First-principles data

Within harmonic transition-state theory on r2SCAN+rVV10//rev-vdW-DF2, the reaction Ir(EtCp)(cod)* → Ir(cyclo[C(CHCH3)CHCHCHCH])(cod)* + H* on Ir(111) precovered with 7.4 O per nm² (1.61 nm² cell, cod: 1,5-cyclooctadiene) (remark: the same calculation in rev-vdW-DF2 missed its lab check on clean surfaces' barriers; includes a transfer of charge that depends on the cell, and is probably overstated; may be too fast, as any rise to the separated fragments isn't counted) is found to have a log10 of the forward rate constant in s⁻¹ at 200 °C of 0.3, a log10 of the forward rate constant in s⁻¹ at 300 °C of 2.5 and a log10 of the forward rate constant in s⁻¹ at 400 °C of 4.0.
the elementary step cyclo[C(CHC)CHCCHCHCH]* + O* -> cyclo[C(CHC)CCCHCHCH]* + OH* on the Ru(101̄1) surface was studied in harmonic transition-state theory on optB88-vdW//rev-vdW-DF2 (remark: the same calculation in rev-vdW-DF2 missed its lab check on barriers; the barrier may be too low, as DFT didn't follow the whole path), where its log10(kf/s⁻¹) at 200 °C, per site at unit coverages equals -3.7, its log10(kf/s⁻¹) at 300 °C, per site at unit coverages equals -0.7, its log10(kf/s⁻¹) at 400 °C, per site at unit coverages equals 1.3 and its log10 of the reverse rate constant in s⁻¹ at 300 °C, per site at unit coverages equals 2.3.
Within harmonic transition-state theory on RPBE//rev-vdW-DF2, the reaction Ti(N(CH3)2)2Cl2* → Ti(N(CH3)2)2Cl* + Cl* on Si-terminated C54-TiSi2(111) (remark: the reactant is unbound in this method, so this means little) is found to have a log10 of the forward rate constant in s⁻¹ at 200 °C of 3.5, a log10 of the forward rate constant in s⁻¹ at 300 °C of 5.1 and a log10 of the forward rate constant in s⁻¹ at 400 °C of 6.3.
c-C5H5(a) → c-[CCHCHCHCH](a) + H(a) on Mo(110) was studied in harmonic transition-state theory on rev-vdW-DF2 (remark: this method missed its lab check on barriers), where its log10 of the forward rate constant in s⁻¹ at 200 °C equals 6.2, its log10 of the forward rate constant in s⁻¹ at 300 °C equals 7.3, its log10 of the forward rate constant in s⁻¹ at 400 °C equals 8.2 and its log10 of the reverse rate constant in s⁻¹ at 300 °C, per site at unit coverages equals 3.9.
surface decomposition of SiClF₃* to SiClF₂* + F* on the Si termination of tetragonal-phase MoSi₂(112) was studied in harmonic transition-state theory on optB88-vdW//rev-vdW-DF2 (remark: the same calculation in rev-vdW-DF2 missed its lab check on barriers; only an estimate, as no saddle converged), where its log10 of the forward rate constant in s⁻¹ at 200 °C equals 4.2, its log10 of the forward rate constant in s⁻¹ at 300 °C equals 5.5, its log10 of the forward rate constant in s⁻¹ at 400 °C equals 6.4, its log10 of the reverse rate constant in s⁻¹ at 300 °C, per site at unit coverages equals -3.2 and its reactive sticking coefficient at 300 °C (log10) equals -7.3.
Rh(C₂H₅)F₃* dissociation into RhF₃* and C₂H₅* on the Al/Rh-terminated RhAl(110) surface was studied in harmonic transition-state theory on rev-vdW-DF2 (remark: this method missed its lab check on barriers), where its log10 of the forward rate constant in s⁻¹ at 200 °C equals 0.3, its log10 of the forward rate constant in s⁻¹ at 300 °C equals 2.5, its log10 of the forward rate constant in s⁻¹ at 400 °C equals 4.1 and its log10 of the reverse rate constant in s⁻¹ at 300 °C, per site at unit coverages equals 12.2.
Within harmonic transition-state theory on RPBE//rev-vdW-DF2, SiCl₃(ads) → SiCl₂(ads) + Cl(ads) on Ni-terminated δ-Ni₂Si(100) (axes b < a < c) is found to have a log10 of the forward rate constant in s⁻¹ at 200 °C of 8.4, a log10 of the forward rate constant in s⁻¹ at 300 °C of 9.1, a log10 of the forward rate constant in s⁻¹ at 400 °C of 9.6 and a log10 of the reverse rate constant in s⁻¹ at 300 °C, per site at unit coverages of 8.8.
the elementary step CHCH(C)O* + * → CHCHO* + C* on Rh(211) was studied in harmonic transition-state theory on optB88-vdW//rev-vdW-DF2 (remark: the same calculation in rev-vdW-DF2 missed its lab check on barriers), where its log10 of the forward rate constant in s⁻¹ at 200 °C equals 9.1, its log10 of the forward rate constant in s⁻¹ at 300 °C equals 9.8, its log10 of the forward rate constant in s⁻¹ at 400 °C equals 10.4 and its log10 of the reverse rate constant in s⁻¹ at 300 °C, per site at unit coverages equals 0.9.
Within harmonic transition-state theory on rev-vdW-DF2, the reaction Ta(NH2)(HF)F2* → Ta(NH2)F2* + HF* on N-terminated ε-TaN(10-11) (remark: this method missed its lab check on barriers; a reactant or product has no intact minimum) is found to have a log10 of the forward rate constant in s⁻¹ at 200 °C of 11.9, a log10 of the forward rate constant in s⁻¹ at 300 °C of 12.2 and a log10 of the forward rate constant in s⁻¹ at 400 °C of 12.4.
Within harmonic transition-state theory on rev-vdW-DF2, the bond-breaking step that turns adsorbed Al(CH₃)₃Cl into adsorbed Al(CH₃)₃ plus chlorine adatom on Al/Sc-terminated Al₃Sc(111) (remark: this method missed its lab check on barriers; an adsorbate has partly split; the path may rise further; only an estimate, as no saddle converged) is found to have a log10 of the forward rate constant in s⁻¹ at 200 °C of 10.8, a log10 of the forward rate constant in s⁻¹ at 300 °C of 11.0 and a log10 of the forward rate constant in s⁻¹ at 400 °C of 11.1.
Within harmonic transition-state theory on optB88-vdW//rev-vdW-DF2, the bond-breaking step that turns adsorbed CH₃NCHC into adsorbed CH₂NCHC plus hydrogen adatom on Co/Si-terminated CoSi(100) (remark: the same calculation in rev-vdW-DF2 missed its lab check on barriers) is found to have a log10 of the forward rate constant in s⁻¹ at 200 °C of -1.4, a log10 of the forward rate constant in s⁻¹ at 300 °C of 1.1, a log10 of the forward rate constant in s⁻¹ at 400 °C of 2.8 and a log10 of the reverse rate constant in s⁻¹ at 300 °C, per site at unit coverages of 8.9.
Within harmonic transition-state theory on r2SCAN+rVV10//rev-vdW-DF2, C₂H₂* → 2 CH* on Si-terminated Mo₃Si(110) (remark: the same calculation in rev-vdW-DF2 missed its lab check on barriers) is found to have a log10 of the forward rate constant in s⁻¹ at 200 °C of 2.8, a log10 of the forward rate constant in s⁻¹ at 300 °C of 4.7, a log10 of the forward rate constant in s⁻¹ at 400 °C of 6.0, a log10 of the reverse rate constant in s⁻¹ at 300 °C, per site at unit coverages of 7.6 and a reactive sticking coefficient at 300 °C (log10) of 0.0.
Within harmonic transition-state theory on rev-vdW-DF2, CH₂OH* ⟶ CHOH* + H* at the Si-terminated (011) facet of IrSi (lattice constants b < a < c) (remark: this method missed its lab check on barriers) is found to have a log10 of the forward rate constant in s⁻¹ at 200 °C of 8.4, a log10 of the forward rate constant in s⁻¹ at 300 °C of 9.3, a log10 of the forward rate constant in s⁻¹ at 400 °C of 9.9 and a log10 of the reverse rate constant in s⁻¹ at 300 °C, per site at unit coverages of 9.5.
Within harmonic transition-state theory on optB88-vdW//rev-vdW-DF2, the reaction Co(EtCp)* + H* → Co* + EtCpH* on Al/Co-terminated CoAl(110) (EtCpH: 1-ethylcyclopentadiene) (remark: the same calculation in rev-vdW-DF2 missed its lab check on barriers; the saddle is only one stage's, and another may be higher; DFT didn't follow the whole path) is found to have a log10(kf/s⁻¹) at 200 °C, per site at unit coverages of -11.2, a log10(kf/s⁻¹) at 300 °C, per site at unit coverages of -7.3 and a log10(kf/s⁻¹) at 400 °C, per site at unit coverages of -4.6.
Within harmonic transition-state theory on optB88-vdW//rev-vdW-DF2, the reaction CH3NH2* → CH3NH* + H* on Mo/N-terminated β-Mo2N(001) (remark: the same calculation in rev-vdW-DF2 missed its lab check on barriers) is found to have a log10 of the forward rate constant in s⁻¹ at 200 °C of 3.7, a log10 of the forward rate constant in s⁻¹ at 300 °C of 5.3, a log10 of the forward rate constant in s⁻¹ at 400 °C of 6.5, a log10 of the reverse rate constant in s⁻¹ at 300 °C, per site at unit coverages of 2.5 and a reactive sticking coefficient at 300 °C (log10) of 0.0.
Within harmonic transition-state theory on optB88-vdW//rev-vdW-DF2, the reaction cyclo[CH(O)CHCHCHCH]* → (Cp)* + O* on Co(0001) (remark: the same calculation in rev-vdW-DF2 missed its lab check on barriers) is found to have a log10 of the forward rate constant in s⁻¹ at 200 °C of 10.0, a log10 of the forward rate constant in s⁻¹ at 300 °C of 10.6, a log10 of the forward rate constant in s⁻¹ at 400 °C of 11.0 and a log10 of the reverse rate constant in s⁻¹ at 300 °C, per site at unit coverages of -0.5.
the RhSi(011) surface process SiH₄* + Cl* → SiH₃* + HCl* (terminating layer Si, MnP-type crystal, axis order b < a < c) was studied in harmonic transition-state theory on RPBE//rev-vdW-DF2, where its log10(kf/s⁻¹) at 200 °C, per site at unit coverages equals -0.9, its log10(kf/s⁻¹) at 300 °C, per site at unit coverages equals 1.6, its log10(kf/s⁻¹) at 400 °C, per site at unit coverages equals 3.4 and its log10 of the reverse rate constant in s⁻¹ at 300 °C, per site at unit coverages equals 4.3.